Computed values

Task: estimate the DFT (PBEsol) result for a neutral Zn-on-Pt antisite in Pt2AgZn in Pmmm (32-atom supercell at +1% (100) epitaxial strain, {100} in tetragonal indexing).
Answer: near-Fermi-level density of states (DOS, window half-width ≈ 0.4 eV) 0.336 states/eV per atom

Task: estimate the optB86b-vdW result for a neutral vacant W site in VWN2 in Imm2 (32-atom supercell).
Answer: near-Fermi-level density of states (DOS, window half-width ≈ 0.4 eV) 0.317 states/eV per atom

Task: estimate the DFT (LDA) result for a substitutional vanadium impurity at the Nb site in niobium pyrophosphate (NbP2O7) in Pa-3 (1 out of 4) (remark: doubtful).
Answer: near-Fermi-level density of states (DOS, window half-width ≈ 0.4 eV) 0.338 states/eV per atom and degree of spin polarisation around EF 50.97 %

Q: What does DFT (PBEsol) give for ThGeTe in I4/mmm (remark: doubtful)?
A: The near-Fermi-level density of states (DOS, window half-width ≈ 0.4 eV) is 0.260 states/eV per atom.